Relaxed structures from a DFT study of Cl on C's site next to interstitial F in SiC (P63mc); 4H polytype, on the hexagonal site of C

They can include metastable forms, forms that only their symmetry keeps from distorting, and reference structures, such as a clean host or a free molecule. Many lattices were held, and may come from another functional. Learned potentials proposed many of the starting structures, and made any amorphous part.

A supercell with the defect (79 C, 1 Cl, 1 F and 80 Si atoms, charge +1, net moment 1 μB), relaxed in HSE06:
161
Lattice="-6.1558 10.6622 0 7.6948 -2.6655 -10.0772 -12.3116 -5.3311 0" pbc="T T T"
Si 1.546 -2.642 -10.07
Si -3.081 -0.017 -10.074
Si 1.598 2.648 -10.054
Si 0.013 5.345 -10.07
Si 4.629 -2.595 -10.05
Si -4.988 2.434 -9.897
Si -1.243 2.492 -9.945
Si -3.065 5.896 -9.875
C -6.156 -5.324 -8.199
C -3.077 -5.335 -8.199
C -7.701 -2.67 -8.193
C -4.618 -2.661 -8.199
C -1.538 -2.665 -8.199
C 1.527 -2.655 -8.179
C 4.63 -2.64 -8.161
C -9.242 -0.005 -8.185
C -6.178 -0.012 -8.19
C -3.075 0.001 -8.198
C 0.003 0 -8.187
C 3.078 0 -8.182
C -10.78 2.662 -8.195
C -7.714 2.651 -8.19
C 1.551 2.659 -8.168
C -6.151 5.33 -8.199
C -0.001 5.332 -8.183
C -4.681 2.624 -8.106
C -1.524 2.651 -8.146
C -3.078 5.331 -8.128
Si -4.625 -6.224 -7.58
Si -6.161 -3.554 -7.578
Si -3.076 -3.553 -7.58
Si -0.003 -3.549 -7.559
Si -7.71 -0.903 -7.553
Si -4.625 -0.881 -7.581
Si -1.536 -0.894 -7.561
Si -9.254 1.771 -7.555
Si -7.692 4.433 -7.582
Si 1.538 -0.888 -7.547
Si 4.622 -0.874 -7.547
Si -6.217 1.741 -7.495
Si -3.089 1.756 -7.538
Si 0.031 1.758 -7.517
Si 3.083 1.77 -7.545
Si -4.634 4.439 -7.543
Si -1.53 4.449 -7.541
Si 1.538 4.439 -7.549
Si -3.077 7.144 -7.541
Si -0.003 7.116 -7.55
C -7.696 -6.211 -5.651
C -9.237 -3.557 -5.654
C -6.166 -3.551 -5.691
C -3.081 -3.554 -5.691
C -10.776 -0.89 -5.657
C -7.701 -0.894 -5.658
C -4.62 -0.852 -5.706
C -1.542 -0.886 -5.67
C 1.538 -0.886 -5.654
C -12.317 1.776 -5.656
C -9.243 1.776 -5.658
C -3.079 1.784 -5.66
C -10.78 4.435 -5.69
C -7.67 4.425 -5.704
C -4.616 4.441 -5.661
C -1.538 4.444 -5.657
C -6.157 7.105 -5.668
C -6.176 1.768 -5.631
C 0.002 1.774 -5.642
C -3.08 7.121 -5.647
Si -6.154 -5.325 -5.069
Si -1.537 -2.664 -5.052
Si -4.632 -2.622 -5.137
Si -9.209 5.302 -5.135
Si -9.236 -5.329 -5.031
Si -10.77 -2.664 -5.029
Si -7.7 -2.67 -5.042
Si -12.311 0.002 -5.034
Si -9.238 -0.001 -5.035
Si -6.163 -0.003 -5.035
Si -3.077 0.007 -5.045
Si -0.002 -0.004 -5.03
Si -13.852 2.671 -5.034
Si -10.781 2.665 -5.043
Si -7.704 2.665 -5.035
Si -4.622 2.667 -5.036
Si -1.539 2.67 -5.032
Si -6.152 5.33 -5.045
Si -3.077 5.338 -5.04
Si -4.621 7.999 -5.035
C -4.666 -2.575 -3.289
C -9.189 5.253 -3.282
C -6.157 0.011 -3.151
C -3.075 0.016 -3.16
C -4.615 2.672 -3.154
C -6.146 5.328 -3.156
C -3.074 5.336 -3.153
C -7.679 8.006 -3.171
C -9.227 -5.332 -3.143
C -10.773 -2.664 -3.144
C -7.704 -2.669 -3.147
C -12.31 0.002 -3.148
C -9.233 0 -3.147
C 0 0.003 -3.146
C -13.845 2.676 -3.145
C -10.779 2.662 -3.143
C -7.689 2.662 -3.149
C -1.538 2.673 -3.149
C -12.274 5.354 -3.141
C -4.617 7.997 -3.147
Si -10.67 6.289 -2.866
Si -6.17 -1.762 -2.557
Si -9.228 3.54 -2.558
Si -10.775 -4.441 -2.522
Si -7.689 -4.442 -2.523
Si -12.312 -1.773 -2.521
Si -9.237 -1.776 -2.52
Si -3.081 -1.764 -2.54
Si -13.849 0.889 -2.526
Si -10.772 0.884 -2.521
Si -7.691 0.891 -2.523
Si -4.611 0.899 -2.525
Si -1.538 0.898 -2.521
Si -15.393 3.552 -2.523
Si -12.308 3.558 -2.523
Si -6.149 3.558 -2.523
Si -3.076 3.559 -2.523
Si -7.691 6.211 -2.543
Si -4.613 6.219 -2.525
Si -6.154 8.887 -2.527
F -9.507 6.974 -1.752
C -6.186 -1.762 -0.656
C -10.797 -4.44 -0.628
C -12.305 -1.767 -0.627
C -9.231 -1.782 -0.626
C -3.018 -1.673 -0.616
C -13.858 0.86 -0.631
C -10.767 0.888 -0.627
C -7.695 0.89 -0.628
C -4.617 0.911 -0.63
C -1.527 0.922 -0.626
C -15.403 3.544 -0.625
C -12.355 3.49 -0.614
C -9.227 3.535 -0.641
C -6.147 3.552 -0.621
C -3.077 3.552 -0.627
C -13.905 6.202 -0.613
C -7.621 6.199 -0.601
C -4.599 6.218 -0.626
C -6.153 8.886 -0.628
Cl -10.966 6.088 -0.39
Si -10.777 -2.665 -0.008
Si -7.7 -2.665 0.001
Si -13.843 -2.65 -0.008
Si -12.308 -0.002 -0.008
Si -9.229 -0.003 -0.006
Si -0.018 0.001 -0.006
Si -13.902 2.602 -0.001
Si -7.669 2.639 0
Si -4.611 2.668 0
Si -15.46 5.314 0
Si -3.079 5.316 -0.004
Si -4.629 7.99 0
